According to MEAM (force field), Fe2Ni [Cmmm] has a relative energy vs. I4/mmm ordering of 18.08 meV per atom.
According to DFT-r2SCAN, ordered Mg0.375Zn0.25Cd0.375Se [Pm] has a CBM effective mass of 0.15 m_e.
At the PET-OMAD-S (machine-learned potential) level, Ti3VSi2Ge2 [Pmmm] shows a minimum optical phonon frequency ω_min at the Γ point (imaginary modes negative) of -69.05 cm-1.
At the DFT-PBEsol level, YBi2 [Cmce] shows an atomic volume of 30 Å³/atom.
At the AM05 level, ordered Sc0.5Al0.5N [R-3m] (+3.6% equibiaxial strain in (10-10)) shows a calculated minimum direct energy gap of 1.266 eV.
At the DFT-PBE level, a free-standing 2D crystal of ScSbSeTe2 (-0.5% uniaxial strain along the shortest lattice vector) (remark: doubtful) shows an E_vac − E_CBM of 5.0 eV.
According to LDA (VWN), ordered ZrW0.5Mo0.5N2 [Cm] (+1% equibiaxial strain in (001)) has a mean density of states in a window of roughly ±0.2 eV centred on E_F of 0.309 states/eV per atom.
According to CHGNet 0.3.0 (machine-learned potential), Ru2Cu3 [R-3m] (-1.5% equibiaxial strain in (0001)) has an atomic volume of 13 Å³/atom.
At the DFT (LDA) level, Ta3VC4 [C2/m] (R-3m ordering) (remark: doubtful: it includes the strain energy of another functional's geometry) shows a relative energy vs. P21/m ordering of -1.928 meV per atom.
At the DFT-r2SCAN level, VNbN [P3m1] (remark: doubtful: it includes the strain energy of another functional's geometry) shows a formation energy per atom of -0.9 eV atom⁻¹.
According to RPBE, Co3Cu [P-6m2] has a mean density of states in a window of roughly ±0.2 eV centred on E_F of 1.024 states/eV per atom, a mean Fermi speed of 2.730 10⁵ m/s, a spin polarization near the Fermi level of -67.90 % and a maximum local spin moment of 1.680 μ_B.
According to DFT-PBE, half-Heusler MnCoSb has a magnetic moment of 1.0 μ_B/atom. As measured, it has a saturation moment per atom of 1.4 μB (C1b).